First-principles data

ωB97M-V/SMD//B3LYP-D4 run on Ge-Ge bond-breaking attack of OH⁻(aq) on the Ge(GeH₃)F₂-GeH₃ cluster model of germanium, plus 3 explicit H2O, etchant conc. 1 M, proceeding associatively (remark: this method missed its lab check; no saddle was found, so a constrained structure stands in for it) finished: ΔG(TS2, Ge–Ge cleavage) vs. separated reactants at 25 °C = 53.0 kJ mol⁻¹
ωB97M-V/SMD//B3LYP-D4 run on the aqueous cleavage of the Si-Si bond of SiH3-SiH3 (a cluster model of silicon) by F⁻ with NH4⁺, 3 further explicit waters, etchant at 1 mol/L, its parts already together, associative path (remark: this method missed its lab check; no saddle was found, so a constrained structure stands in for it) finished: ΔG(TS2, Si–Si cleavage) vs. separated reactants at 25 °C = 86.1 kJ mol⁻¹, G(TS3, Si-O forming) − G(separated reactants) at 25 °C = 89.8 kJ mol⁻¹
ωB97M-V/C-PCM//B3LYP-D4 run on the aqueous cleavage of the Si-O bond of Si(OSi(OH)3)2(OH)-OSi(OH)3 (a cluster model of SiO2) by acid hydrolysis with H3O⁺, 3 further explicit waters, etchant at 1 mol/L, associative path (remark: this method missed its lab check; in ωB97M-V/SMD it lies below a neighboring minimum, so is no barrier from that side; probably too high, as the hydronium must stay beside the bond) finished: relative Gibbs energy of TS2 (hydrogen transfer, 25 °C, separated reactants as zero) = 89.9 kJ mol⁻¹
r2SCAN-D4/SMD//B3LYP-D4 run on the aqueous oxidation of the Si-Sn bond of Si(OH)3-SnH3 (a cluster model of SiGeSn) by HO2⁻, 3 further explicit waters, etchant at 1 mol/L, multistep oxidation (remark: this method missed its lab check; in ωB97M-V/SMD it lies below a neighboring minimum, so is no barrier from that side) finished: free energy of the second transition state (formation of the Sn-O bond, cleavage of the Si-Sn and O-O bonds and hydrogen transfer) with respect to the isolated reactants at 25 °C = -29.1 kJ mol⁻¹
r2SCAN-D4/SMD//B3LYP-D4 run on breaking of the silicon-silicon bond in Si(SiH₃)₂(OH)-SiH₃ (a molecular model of silicon) by the F⁻ ion in water, plus 6 explicit H2O, etchant conc. 1 M, proceeding associatively (remark: this method missed its lab check; no saddle was found, so a constrained structure stands in for it) finished: ΔG(TS2, Si–Si cleavage) vs. separated reactants at 25 °C = 67.2 kJ mol⁻¹
ωB97M-V/SMD//B3LYP-D4 run on H₃PO₄ attack on an In(OH)₂(H₂O)-OIn(OH)₂(H₂O) cluster representing In₂O₃ with In–O bond rupture in aqueous medium, plus 3 explicit H2O, etchant conc. 1 M, route beginning with attachment of the incoming group to the metal (remark: this method missed its lab check; in ωB97M-V/SMD it lies below a neighboring minimum, so is no barrier from that side; includes the metal's uptake of water; the metal may hold too few waters; forms with a further bridge, which can be much lower, were left out) finished: relative Gibbs energy of TS2 (hydrogen transfer, 25 °C, separated reactants as zero) = -84.4 kJ mol⁻¹
ωB97M-V/SMD//B3LYP-D4 run on HF attack on a Si(OSiH₃)₃-OSiH₃ cluster representing SiO₂ with Si–O bond rupture in aqueous medium, plus 3 explicit H2O, etchant conc. 1 M, proceeding associatively (remark: this method missed its lab check; in ωB97M-V/SMD it lies below a neighboring minimum, so is no barrier from that side) finished: relative Gibbs energy of TS2 (hydrogen transfer, 25 °C, separated reactants as zero) = 52.3 kJ mol⁻¹, ΔG(TS3, Si–O cleavage) vs. separated reactants at 25 °C = 50.2 kJ mol⁻¹
LC-ωPBE-D3(BJ)/SMD//B3LYP-D4 run on splitting of the silicon model compound SiH₂(SiH₃)-SiH₃ at the Si-Si bond by the HF₂⁻ anion in water, plus 3 explicit H2O, etchant conc. 1 M, proceeding associatively (remark: this method missed its lab check; no saddle was found, so a constrained structure stands in for it) finished: ΔG(TS2, Si–Si cleavage) vs. separated reactants at 25 °C = 128.0 kJ mol⁻¹